Simulation summary

| compound | symmetry | system | functional | result | measured |
|---|---|---|---|---|---|
| Cu4SnSb | F-43m | - | DFT (r2SCAN) | unit cell dimension a 7.213 Å | - |
| BaCaZnP2 | Cmc21 | - | DFT (r2SCAN) | unit cell dimension a 4.218 Å; unit-cell edge length b 16.87 Å; lattice constant c 6.990 Å | - |
| InAl3AsSb3 | Amm2 | - | DFT (r2SCAN) | unit cell dimension a 4.360 Å; unit-cell edge length b 8.681 Å; lattice constant c 12.30 Å | - |
| Mg3Pt12Ag | P4/mmm | Li substituting for Mg (site 1 of 2), 1 in 6 | DFT (r2SCAN) | unit cell dimension a 3.940 Å; lattice constant c 15.65 Å; ⟨d⟩ from the doped site to its 12 NNs 2.756 Å; relative variation of the volume per atom -0.657 % | - |
| LaPt2Zn2 | I4/mmm | nickel-for-zinc substitution, substitution level 1/10 | DFT (r2SCAN) | unit cell dimension a 4.053 Å; lattice constant c 11.71 Å; ⟨d⟩ from the doped site to its 8 NNs 2.642 Å; relative variation of the volume per atom -0.876 % | - |
| germanium disulfide | I-42d | - | hybrid DFT (HSE06) | unit cell dimension a 5.729 Å; lattice constant c 9.019 Å | a = 5.48, c = 9.14 Å (II) |
| AgCuHgSnTe4 | I-4 | magnesium-for-copper substitution, substitution level 1/5 | DFT (r2SCAN) | unit cell dimension a 6.450 Å; lattice constant c 12.57 Å; ⟨d⟩ from the doped site to its 4 NNs 2.793 Å; relative variation of the volume per atom 1.889 % | - |
| MgSc2Pd3 | P4/mmm | - | DFT (r2SCAN) | unit cell dimension a 3.287 Å; lattice constant c 9.567 Å; ρ_calc 6.965 g/cc; average nearest-neighbor distance 2.811 Å; mean Sc–neighbor distance (14 nearest neighbors) 3.014 Å | - |
| AgGeSiP3 | Cm | - | DFT (r2SCAN) | unit cell dimension a 12.74 Å; unit-cell edge length b 3.753 Å; lattice constant c 5.608 Å; ρ_calc 4.150 g/cc; average nearest-neighbor distance 2.282 Å; cell angle beta (conventional cell) 115.9 ° | - |
| Nb2TiSiC4 | P3m1 | bismuth-for-niobium substitution (site 2 of 2), substitution level 1/8 | DFT (r2SCAN) | unit cell dimension a 3.337 Å; lattice constant c 10.95 Å; ⟨d⟩ from the doped site to its 4 NNs 2.423 Å; relative variation of the volume per atom 2.095 % | - |
| ZrPt2Se6 | P-3m1 | V substituting for Zr, 1 in 4 | r2SCAN+D3(BJ) | unit cell dimension a 3.727 Å; lattice constant c 16.37 Å; ⟨d⟩ from the doped site to its 6 NNs 2.585 Å; relative variation of the volume per atom -2.672 % | - |
| Sr3Fe2CoO9 | P-3m1 | lanthanum-for-strontium substitution (site 1 of 2), substitution level 1/9 | DFT (r2SCAN) | unit cell dimension a 5.395 Å; lattice constant c 6.611 Å; ⟨d⟩ from the doped site to its 12 NNs 2.657 Å; relative variation of the volume per atom 0.444 % | - |
| Sr3Lu4O9 | R3 | Er substituting for Lu (site 1 of 4), 1 in 8 | DFT (PBEsol) | unit cell dimension a 5.834 Å; lattice constant c 24.67 Å; ⟨d⟩ from the doped site to its 6 NNs 2.258 Å; relative variation of the volume per atom 0.412 % | - |
| Cs4HClBr2 | P2/m | sulfur-for-chlorine substitution, substitution level 1/4 | DFT (r2SCAN) | unit cell dimension a 8.675 Å; unit-cell edge length b 5.006 Å; lattice constant c 8.614 Å; ⟨d⟩ from the doped site to its 6 NNs 3.530 Å; relative variation of the volume per atom 0.626 % | - |
| rhombohedral barium bismuthate | - | magnesium-for-bismuth substitution (site 1 of 2), substitution level 1/6 | DFT (r2SCAN) | unit cell dimension a 6.056 Å; lattice constant c 14.84 Å; ⟨d⟩ from the doped site to its 6 NNs 2.140 Å; relative variation of the volume per atom -5.252 % | - |
| CaCu6Sb4 | P3 | - | DFT (r2SCAN) | unit cell dimension a 7.585 Å; lattice constant c 4.063 Å | - |
| lithium bismuthate | R3c | - | DFT (r2SCAN) | unit cell dimension a 5.310 Å; lattice constant c 14.24 Å | - |
| LaNi4B | P6/mmm | C substituting for B, 1 in 6 | DFT (r2SCAN) | unit cell dimension a 5.077 Å; lattice constant c 6.903 Å; ⟨d⟩ from the doped site to its 6 NNs 1.994 Å; relative variation of the volume per atom -0.292 % | - |
| CoAg2Al2 | R3m | platinum-for-cobalt substitution, substitution level 1/7 | DFT (r2SCAN) | unit cell dimension a 2.838 Å; lattice constant c 32.92 Å; ⟨d⟩ from the doped site to its 12 NNs 2.787 Å; relative variation of the volume per atom 1.060 % | - |
| ZnAl2Se4 | I41/amd | Te substituting for Se, 1 in 32 | DFT (PBEsol) | unit cell dimension a 7.480 Å; lattice constant c 10.57 Å; ⟨d⟩ from the doped site to its 4 NNs 2.667 Å; relative variation of the volume per atom 0.854 % | - |
| BaCaZnN2 | I4mm | - | hybrid DFT (HSE06) | unit cell dimension a 3.956 Å; lattice constant c 12.66 Å; ρ_calc 4.539 g/cc; average nearest-neighbor distance 2.078 Å; mean Ba–neighbor distance (5 nearest neighbors) 2.753 Å | - |
| indium vanadate-I | - | zirconium-for-indium substitution (site 2 of 2), substitution level 1/4 | DFT (r2SCAN) | unit cell dimension a 10.31 Å; unit-cell edge length b 9.438 Å; lattice constant c 7.074 Å; ⟨d⟩ from the doped site to its 6 NNs 2.116 Å; relative variation of the volume per atom 0.115 % | - |
| K2NiPbN6O12 | Fm-3 | - | hybrid DFT (HSE06) | unit cell dimension a 10.68 Å | a = 10.57 Å (J2_1 or related cubic structure) |
| AuCuSn2 | R-3 | cobalt-for-copper substitution (next to 1 Au, 1 Cu and 6 Sn), substitution level 1/6 | DFT (r2SCAN) | unit cell dimension a 7.305 Å; lattice constant c 15.99 Å; ⟨d⟩ from the doped site to its 8 NNs 2.630 Å; relative variation of the volume per atom -1.312 % | - |
| Zr3Co8In | P3m1 | palladium-for-cobalt substitution (site 2 of 4), substitution level 1/24 | DFT (r2SCAN) | unit cell dimension a 4.886 Å; lattice constant c 8.178 Å; ⟨d⟩ from the doped site to its 6 NNs 2.581 Å; relative variation of the volume per atom 1.073 % | - |
| Sc2NiAl8 | P4/mmm | - | DFT (r2SCAN) | unit cell dimension a 4.112 Å; lattice constant c 10.69 Å | - |
| Hf5Ru3 | P4/mmm | palladium-for-ruthenium substitution (site 1 of 2), substitution level 1/12 | DFT (r2SCAN) | unit cell dimension a 3.244 Å; lattice constant c 13.74 Å; ⟨d⟩ from the doped site to its 8 NNs 2.837 Å; relative variation of the volume per atom 0.440 % | - |
| NbRhNi4 | F-43m | Pd substituting for Rh, 1 in 4 | DFT (r2SCAN) | unit cell dimension a 6.606 Å; ⟨d⟩ from the doped site to its 16 NNs 2.779 Å; relative variation of the volume per atom 0.352 % | - |
| NbMo3N4 | P3m1 | tungsten-for-niobium substitution (site 1 of 2), x_W = 25% | DFT (r2SCAN) | unit cell dimension a 2.860 Å; lattice constant c 22.93 Å; ⟨d⟩ from the doped site to its 6 NNs 2.126 Å; relative variation of the volume per atom -0.436 % | - |
| CsBrF6 | R-3m | - | DFT (r2SCAN) | unit cell dimension a 5.736 Å; lattice constant c 15.52 Å; ρ_calc 3.682 g/cc; average nearest-neighbor distance 2.052 Å; separation of the closest pair of atoms 1.883 Å | - |
| Pd6Cu2B | Fm-3m | Ag substituting for Pd, 1 in 24 | DFT (r2SCAN) | unit cell dimension a 7.929 Å; ⟨dNN⟩ at the dopant site 2.195 Å; relative variation of the volume per atom 0.452 % | - |
| Sn2InSbTe5 | P21 | - | r2SCAN+rVV10 | unit cell dimension a 4.324 Å; unit-cell edge length b 14.17 Å; lattice constant c 9.972 Å; ρ_calc 6.174 g/cc; average nearest-neighbor distance 2.891 Å; cell angle beta (conventional cell) 101.7 ° | - |